Task: estimate the HSE result for substitutional Si on the C site near the SiO2/4H-SiC(11-20) interface (2.0 Å into the 4H-SiC from interface 1, at a site bonded to 4 Si) (remark: one site in one model).
Answer: net spin moment (charge state +1) 1 μB, length of the Si atom's shortest bond, to C (charge state +1) 1.943 Å, intrinsic atomic orbital (IAO) charge of the Si atom (charge state +1) 0.26 e and largest Hirshfeld spin of one atom, on Si (charge state +1) 0.17 μB

Task: estimate the HSE result for As on Si's site near the interface of SiO2 on Si0.75Ge0.25(001) strained to Si (1.2 Å into the amorphous SiO2 from interface 1, at a site bonded to 4 O) (remark: one site in one model; the defect moves or rebonds away from this site).
Answer: net spin moment (charge state -1) 0.00 μB, length of the As atom's shortest bond, to O (charge state -1) 1.765 Å and intrinsic atomic orbital (IAO) charge of the As atom (charge state -1) 1.34 e

Q: What does HSE give for a Ga dangling bond with three N back-bonds plus an added F atom near the interface between Si3N4 and the polar faces of GaN (0.6 Å into the GaN from interface 1, the Ga face, (0001), of GaN against Si3N4) (remark: one site in one model; the passivant also bonds to other atoms)?
A: The net spin moment (charge state +1) is 1 μB, the length of the F atom's shortest bond, to Si (charge state +1) is 1.835 Å, the intrinsic atomic orbital (IAO) charge of the F atom (charge state +1) is -0.48 e and the largest Hirshfeld spin of one atom, on N (charge state +1) is 0.58 μB.